Computed values

akimotoite (MgSiO3), Ga atom occupying a Si lattice site, 1 in 8 / rVV10 / total spin magnetic moment of the cell: 0.999 Bohr magnetons / maximum local spin moment: 0.092 Bohr magnetons
HfLa2CaO6 (R3), Sb atom occupying a Hf lattice site, 1 in 4 / PBEsol / total spin magnetic moment of the cell: 1 Bohr magnetons / maximum local spin moment: 0.179 Bohr magnetons
V2Ni2O7 (C2/m), Cl atom occupying an O lattice site (2-fold site), 1 in 21 / PBEsol / total spin magnetic moment of the cell: 11 Bohr magnetons / maximum local spin moment: 1.464 Bohr magnetons
IrNiSr3O6 (R-3c), Al atom occupying a Ni lattice site, 1 in 4 / r2SCAN / total spin magnetic moment of the cell: 8.938 Bohr magnetons / maximum local spin moment: 1.654 Bohr magnetons
cubic Cu3N, W atom occupying a Cu lattice site, 1 in 24 / SOGGA (remark: doubtful: the moment doesn't fit the electron count, so bands are partly filled on this k-mesh) / total spin magnetic moment of the cell: 1.446 Bohr magnetons / maximum local spin moment: 0.817 Bohr magnetons
K2RuF2Cl4 (C2/m), neutral Ru interstitial, 36-atom cell / r2SCAN / total spin magnetic moment of the cell: 10 Bohr magnetons / maximum local spin moment: 1.809 Bohr magnetons
Al4CoRh3 (P4/mmm), Pb atom occupying an Al lattice site (8-fold site), 1 in 16 / optB86b-vdW (remark: doubtful) / total spin magnetic moment of the cell: 1.552 Bohr magnetons
kesterite-type SnZnCu2S4, Mo atom occupying a Sn lattice site, 1 in 5 / TASK / total spin magnetic moment of the cell: 2 Bohr magnetons / maximum local spin moment: 1.729 Bohr magnetons
HgCd5S3Se3 (P3m1), Mn atom occupying a Cd lattice site (site 1 of 5), 1 in 15 / r²SCAN+rVV10 / total spin magnetic moment of the cell: 5 Bohr magnetons / maximum local spin moment: 4.407 Bohr magnetons
Cd2SnO4 (Pbam), Ru substituting for Sn, 1 in 4 / PBEsol / total spin magnetic moment of the cell: 2.062 Bohr magnetons
Ga4P2AsSb (Pm), neutral Ga on the As site, 32-atom cell / r2SCAN (remark: doubtful) / total spin magnetic moment of the cell: 0.167 Bohr magnetons / maximum local spin moment: 0.021 Bohr magnetons
SrCuSeF (P4/nmm), Na substituting for Sr, 25% Na / WC (remark: doubtful) / total spin magnetic moment of the cell: 0.000 Bohr magnetons / maximum local spin moment: 0.000 Bohr magnetons